{"formula": "Al2Zr8C3N3", "sg": "P-3m1, No. 164", "case": "V_{N}^{0} (site 1 of 2), 48-atom cell, from the pure elements", "xc": "DFT (r2SCAN)", "defect formation energy [eV]": 3.65}
{"formula": "ordered BaIn3.5Al0.5", "sg": "P-4m2, No. 115", "case": "V_{In}^{0} (site 3 of 5), 30-atom cell, from the pure elements", "xc": "DFT (PBEsol)", "defect formation energy [eV]": 0.54}
{"formula": "Al3CuNi2", "sg": "P4/mmm, No. 123", "xc": "DFT (PBEsol)", "density of states within about 0.2 eV of the Fermi level [states/eV per atom]": 0.319, "shear modulus (Hill average) [GPa]": 70.60, "Young's modulus (Hill average) [GPa]": 184.5, "elastic constant C11 [GPa]": 200.2, "elastic constant C12 [GPa]": 148.2, "elastic constant C13 [GPa]": 132.6}
{"formula": "ordered PbSe0.25Te0.75", "sg": "P-1, No. 2", "case": "Al_{Pb} (next to 1 Se and 5 Te), 1 in 16", "xc": "hybrid DFT (HSE06)", "computed widest gap near the Fermi level [eV]": 0.902, "computed gap between filled and empty levels [eV]": 0.000}